DFT results

Within r2SCAN meta-GGA, NaEuTiNbO6F (Imma) is found to have a hull distance of 22 meV/atom, a cohesive energy of 6.08 eV per atom and a mass per unit volume of 5.28 g/cm³.
Within r2SCAN meta-GGA, Ga4Zn3AgLa2 (P-4m2) is found to have an elastic modulus c11 of 135 GPa, an elastic modulus c12 of 40.3 GPa, an elastic modulus c13 of 61.7 GPa, an elastic modulus c33 of 126 GPa, an elastic modulus c44 of 54.2 GPa and an elastic modulus c66 of 41.5 GPa.